Computed values

Formula; Space group; Theory; Result
NaBa3Nd3Si6O20; Ama2; r²SCAN; electron effective mass m* 0.51 m0
NaLiCe2S4; Imma; r²SCAN; electron effective mass m* 0.89 m0
NaGeSe2; P2/m; r2SCAN+rVV10; V/N 26 Å^3/atom
BaZr2N3; Immm; r²SCAN; "absolute value of eQV_zz/h at the zirconium nucleus 10.2 MHz; highest nuclear quadrupole resonance frequency of zirconium 2.79 MHz"
TiRuIrIn; F-43m; r²SCAN; calculated band-gap energy (incl. SOC) 0.00 eV
ScGeTe; P4/nmm; r²SCAN; "dNN(Ge–Ge) 2.73 angstrom; distance between the nearest scandium and tellurium atoms 2.92 angstrom"
ordered Zr0.2Ti0.8Fe; P4/mmm; r²SCAN; "electron occupation of the 4d subshell per zirconium atom 3.3; occupied Zr 4d band centre relative to EF -2.20 eV; electron occupation of the 3d subshell per titanium atom 2.9; occupied Ti 3d band centre relative to EF -1.85 eV; electron occupation of the 3d subshell per iron atom 6.9; occupied Fe 3d band centre relative to EF -2.04 eV"
Al2Sn2Se5; C2/m; r2SCAN+rVV10; "calculated slope of the minimum direct gap vs. ln(V/V0) 2.30 eV; bulk modulus B 27.9 GPa"
NiRhCu2; C2/m; r²SCAN; "EFG Vzz (Ni) -3.86 ×10²¹ V/m²; asymmetry parameter η of the Ni EFG tensor 0.13; absolute value of eQV_zz/h at the nickel nucleus 15.1 MHz; highest nuclear quadrupole resonance frequency of nickel 7.58 MHz; EFG Vzz (Rh) 4.51 ×10²¹ V/m²; asymmetry parameter η of the Rh EFG tensor 0.59"
Pt(SO4)2; P21/c; HSE06; "magnitude of the largest O magnetic moment within atomic spheres 0.25 Bohr magnetons; magnitude of the largest Pt magnetic moment within atomic spheres 0.19 Bohr magnetons"
HfZrTi; P63/mmc; r²SCAN; density of electronic states at εF 0.74 per eV per atom
Mn2NiRh9; P4/mmm; r²SCAN; V/N 14 Å^3/atom